First-principles data

- aqueous [PbCl(H2O)3]⁺, distorted seesaw, singlet: ωB97M-V/SMD//B3LYP-D4 with no outer waters Wiberg bond order of the Pb–Cl bond 0.65, smallest Pb–O(water) Wiberg bond index (WBI) 0.20, largest Pb–water Wiberg bond order 0.26